* Y8Pt3PSe4 [R-3m], neutral Y vacancy (next to 1 P, 2 Pt and 3 Se), 32-atom cell: HSE06 hybrid DFT density of states N(E) averaged over approximately EF ± 0.4 eV 0.470 states/eV per atom
* C15 Co2Ta, tantalum-site lanthanum (La_Ta), 1 in 8: GGA-PBEsol density of states N(E) averaged over approximately EF ± 0.4 eV 1.310 states/eV per atom, spin polarization ratio near the Fermi energy -6.84 %, total spin magnetic moment of the cell 2.696 μ_B, largest on-site spin moment 0.199 μ_B
* monoclinic Pt8LaSr3 [Cm, No. 8], neutral lanthanum antisite on the strontium site (La_Sr) (next to 1 La, 12 Pt and 3 Sr), 36-atom cell: GGA-PBEsol density of states N(E) averaged over approximately EF ± 0.4 eV 0.591 states/eV per atom
* cubic Zn4MnZr [F-43m, No. 216]: HSEsol density of states N(E) averaged over approximately EF ± 0.4 eV 0.404 states/eV per atom, spin polarization ratio near the Fermi energy -38.33 %, largest on-site spin moment 3.755 μ_B
* orthorhombic Cu4PdSr2Sb3 [C222, No. 21]: GGA-PBEsol density of states N(E) averaged over approximately EF ± 0.4 eV 0.298 states/eV per atom
* rhombohedral Ti3HfC3N [R3m, No. 160], titanium-site lead (Pb_Ti) (site 2 of 3), 16.7% Pb: DFT-LDA density of states N(E) averaged over approximately EF ± 0.4 eV 0.282 states/eV per atom
* orthorhombic MoTaV2S8 [Imm2, No. 44]: r2SCAN+D3(BJ) (remark: doubtful: the average over energy may be far from the value at the Fermi level itself, and can even change the other way) density of states N(E) averaged over approximately EF ± 0.4 eV 0.324 states/eV per atom
* rhombohedral PtMg2Sr [R3m, No. 160]: HSE06 hybrid DFT density of states N(E) averaged over approximately EF ± 0.4 eV 0.461 states/eV per atom
* TaPt12In3 [P4/mmm], Zn substituting for In (site 1 of 2), 1 in 6: r2SCAN+SOC density of states N(E) averaged over approximately EF ± 0.4 eV 0.510 states/eV per atom
* orthorhombic CoCr7Mo2Sc2 [Cmm2, No. 35], close pair: DFT-LDA density of states N(E) averaged over approximately EF ± 0.4 eV 1.055 states/eV per atom
* SrCoRh4P2 [Immm]: GGA-PBEsol density of states N(E) averaged over approximately EF ± 0.4 eV 0.737 states/eV per atom, isotropic shear modulus μ (Hill approximation) 74.28 GPa, Hill-averaged Young's modulus 195.6 GPa, ω_max(Γ) of the simulation cell 432.3 cm-1, mixing enthalpy with respect to Immm SrRh5P2 and Immm SrCo5P2 -5.102 meV atom⁻¹, VRH Poisson's ratio 0.317
* orthorhombic Zn2PdPt5 [Pbam, No. 55], neutral platinum-site vacancy (V_Pt) (site 2 of 3), 32-atom cell: HSE06 hybrid DFT density of states N(E) averaged over approximately EF ± 0.4 eV 0.609 states/eV per atom